Crystal  Space group  Method  Remark  Result  observed
ordered Hg$_{0.25}$Cd$_{0.75}$S$_{0.5}$Se$_{0.5}$  R3m, no. 160  PET-OMat-S (machine-learned potential)  -  elastic stiffness constant C$_{44}$ 14.05 GPa; ν$_{VRH}$ 0.348; speed of sound (longitudinal, polycrystalline) 3.513 km/s; polycrystalline transverse sound velocity 1.695 km/s; Debye temperature (elastic) 186.4 K  -
W7Rh6  R-3m  SevenNet-0 (machine-learned potential)  -  elastic stiffness constant C$_{44}$ 30.35 GPa; ν$_{VRH}$ 0.411; speed of sound (longitudinal, polycrystalline) 5.312 km/s; polycrystalline transverse sound velocity 2.062 km/s; Debye temperature (elastic) 278.3 K  -
W$_{4}$Nb$_{5}$  P$\bar{3}$m1, no. 164  PET-OMat-S (machine-learned potential)  -  elastic stiffness constant C$_{44}$ 62.72 GPa; ν$_{VRH}$ 0.390; speed of sound (longitudinal, polycrystalline) 4.730 km/s; polycrystalline transverse sound velocity 2.012 km/s; Debye temperature (elastic) 262.1 K  -
Rb2NaTa3S9  P-3m1  SevenNet-0 (machine-learned potential)  -  elastic stiffness constant C$_{44}$ 36.57 GPa; ν$_{VRH}$ 0.310; speed of sound (longitudinal, polycrystalline) 4.751 km/s; polycrystalline transverse sound velocity 2.491 km/s; Debye temperature (elastic) 292.8 K  -
ordered Cd$_{0.125}$Mg$_{0.875}$S$_{0.75}$Se$_{0.25}$  P3m1, no. 156  MACE-MPA-0 (machine-learned potential)  -  elastic stiffness constant C$_{44}$ 15.69 GPa; ν$_{VRH}$ 0.346; speed of sound (longitudinal, polycrystalline) 5.324 km/s; polycrystalline transverse sound velocity 2.582 km/s; Debye temperature (elastic) 297.0 K  -
In$_{3}$CuP$_{2}$Te$_{2}$  P$\bar{4}$m2, no. 115  PET-MAD-S 1.6+D3(BJ) (machine-learned potential)  -  elastic stiffness constant C$_{44}$ 34.28 GPa; ν$_{VRH}$ 0.316; speed of sound (longitudinal, polycrystalline) 4.054 km/s; polycrystalline transverse sound velocity 2.103 km/s; Debye temperature (elastic) 232.4 K  -
In$_{2}$O  P$\bar{3}$m1, no. 164  PBEsol  -  elastic stiffness constant C$_{44}$ -7.79 GPa  -
SrCoCu4  P-6m2  PET-OMat-S (machine-learned potential)  -  elastic stiffness constant C$_{44}$ 51.94 GPa; ν$_{VRH}$ 0.303; speed of sound (longitudinal, polycrystalline) 4.561 km/s; polycrystalline transverse sound velocity 2.424 km/s; Debye temperature (elastic) 323.0 K  -
RuRhCo  P3m1  PET-OMat-S (machine-learned potential)  -  elastic stiffness constant C$_{44}$ 103.0 GPa; ν$_{VRH}$ 0.248; speed of sound (longitudinal, polycrystalline) 5.763 km/s; polycrystalline transverse sound velocity 3.337 km/s; Debye temperature (elastic) 468.2 K  -
AlCo$_{2}$Ti  P4/mmm, no. 123  r²SCAN  doubtful: differences from other cells or methods may come from unequal k-meshes, smearings or other settings  elastic stiffness constant C$_{44}$ 107.9 GPa  -
ZrSi2  P6422  PET-OMat-S (machine-learned potential)  -  elastic stiffness constant C$_{44}$ 63.18 GPa; ν$_{VRH}$ 0.237; speed of sound (longitudinal, polycrystalline) 6.769 km/s; polycrystalline transverse sound velocity 3.976 km/s; Debye temperature (elastic) 512.5 K  ZrSi2 (Cmcm): Poisson's ratio 0.22, Debye temperature 678 K
BaSrCo4O8  P-31m  PET-OMat-S (machine-learned potential)  not the ground state  elastic stiffness constant C$_{44}$ 28.26 GPa; ν$_{VRH}$ 0.407  -